Simulation summary

At the GGA-PBEsol level, AcOCl in #129 shows a calculated band gap of 4.17 eV. At the HSE06@PBE level, antifluorite K2S(111) (8.3 Å thick) shows a calculated band gap of 3.01 eV.